r2SCAN gives the Mo–S antisite pair in molybdenum sulfide (Mo3S4) [P-1] (charge: 0) (remark: ends as another defect, in which an exchanged atom lies far from the site that it was given) an E_f (close antisite pair) of 4.12 eV.

HSE06 predicts that the (100) facet of magnesium gallium vanadium oxide (MgGa2V3O8) [C2/m] (Ga termination above MgVO4, from the bulk band edges) has an ionization potential of 4.9 eV.

HSE06 gives the (112) facet of sodium chromium oxide (NaCr3O8) [C2/m] (O termination above O, from the bulk band edges) an ionization potential of 8.4 eV.

r2SCAN with HSE06 band edges gives Al substituting for Sn (Al_Sn) in wurtz-kesterite Li2ZnSnSe4 (in the growth regime where the defect forms most readily) an E_form (EF at midgap) of 0.28 eV.

r2SCAN predicts that the (010) facet of Ca-Mg-In compound Ca3MgIn [Cmcm] (2 Ca termination above MgIn) has a surface energy γ of 0.5 J/m².

r2SCAN with HSE06 band edges gives Mg on In's site in Ba3In2O6 [I4/mmm] (remark: further charges may be stable) a number of unpaired electrons (q = 0) of 1 and a number of unpaired electrons (q = -1) of 0.00.

r2SCAN with HSE06 band edges predicts that Eu substituting for Hg (Eu_Hg) in AgCuHgSiS4 [I-4] has an ε(+1/0) − Ev of 0.71 eV and an Ec − ε(+1/0) of 0.75 eV.

r2SCAN+rVV10 with HSE06 band edges predicts that N substituting for Te (N_Te) in ordered CdTe0.2S0.8 [I-4m2] (in the growth regime where the defect forms most readily) (remark: further charges may be stable) has an E_form (EF at midgap) of 2.56 eV.